Calculated properties

Q: What does r2SCAN meta-GGA give for an In atom (bonded to 6 O; 2.54 Å from the defect) at interstitial H (charge +1; as a hydroxyl; nearest metals In at 2.5 Å, In at 2.7 Å, In at 2.9 Å, In at 3.0 Å and In at 3.1 Å) in amorphous InGaO_x (In/Ga = 3/1) (remark: such values missed their lab check, which had only other elements; a learned potential made the glass)?
A: The quadrupole coupling constant C_Q of ¹¹⁵In is -136 MHz and the EFG asymmetry parameter η is 0.72.

Q: What does RPBE give for Si substituting for Ti at the coincidence interface of C54 TiSi2(001) with Ti-terminated TiN(111) (1 antisite per 1.38 nm², 7:19 surface-cell coincidence, twist 4.2°, TiN strain -3.1% and -3.6%, axes set so that a < b < c) (remark: the same calculation in r2SCAN missed its lab check; an idealized interface, with no sites tried inside the TiN; the host has moments that may be an artifact; the interface was relaxed in a higher electronic state; may depend strongly on the coverage; the conductor would break within itself first)?
A: The negative of the Rice–Wang embrittling potency for an antisite atom on the TiN fracture surface is -0.46 eV.

Task: estimate the DD-PBE0 on HSE06 geometries result for the Mg(In)–Mg(In) center in bixbyite In2O3 [Ia-3] (charge -1, spin 1/2, on the In site with 6 O at a mean 2.18 Å and the In site with 6 O at a mean 2.19 Å, about C1 symmetry, nucleus: O with 2 Mg at 2.10 to 2.26 Å and 1 In at 2.27 Å, with the most spin) (remark: this charge is never the stable one).
Answer: isotropic ¹⁷O hyperfine constant A_iso -44.0 MHz, ¹⁷O anisotropic hfi parameter (A∥ − a)/2 -120 MHz, ¹⁷O NQCC -14.7 MHz and Voronoi spin population of the atom 0.811 electrons

Task: estimate the DFT (PBEsol) result for the band of the Si-O stretch of OH bonded to Si (mixed with the bend of OH bonded to Si; motion of the slab's own bonds; the lower in wavenumber of 2 such; 2 modes per cell) at the reacting site before the step O-MoOCl3* + NH3 → O-MoOCl2(NH2)* + HCl (earlier: MoOCl4 binds at O-H and loses Cl as HCl) on α-cristobalite SiO2(101) with 4.9 single silanols per nm² (1.6 nm² cell) (remark: such values missed their lab check in r2SCAN+rVV10; less sure, as it couples to atoms that were held).
Answer: intensity-weighted band center in the harmonic approximation 863 cm-1

Q: What does RPBE on rescaled r2SCAN geometries give for O migration by the interstitial mechanism in MoSi2 [I4/mmm] (remark: not checked against measurements)?
A: The 3D migration energy barrier Em without zero-point correction is 0.98 eV and the migration energy Em for three-dimensional diffusion including r2SCAN ZPE is 0.95 eV.

Q: What does rev-vdW-DF2//r2SCAN+rVV10 give for the etch step *NH + HCl(g) → Cl (on 2 W) + *NH-H (HCl splitting its H-Cl bond; once the site has reacted with 1 HCl) on bare tetragonal W2N(001), of the β-Mo2N type (1.46 nm^2 surface supercell) (remark: not checked against measurements; its electronic state is in doubt; the product is barely a minimum; the reference surface relaxed to a lower form; the surface is metastable, as it has a lower form)?
A: The reaction energy relative to the separated reactants is -0.91 eV.

Task: estimate the r2SCAN+rVV10 result for the band of the wag of NH2 bonded to Ge (mixed with the Ge-N stretch of NH2 bonded to Ge; one mode per cell) at the reacting site after the step NH3(g) → NH2* + H* (at the two atoms of one dimer (bare Ge and bare Ge)) on otherwise hydrogen-saturated 2×1 silicon (001) surface (supercell cross-section 2.4 nm²) (remark: the product may have lower forms).
Answer: harmonic frequency 526 cm-1 and harmonic frequency with H replaced by D 429 cm-1

Q: What does r2SCAN+rVV10 give for N2 on bare La2O3(0001) in its hexagonal polymorph (molecular adsorption, coverage 0.83 nm⁻²)?
A: The adsorption energy, defined as E(adsorbate/surface) − E(surface) − E(free adsorbate) is -0.21 eV.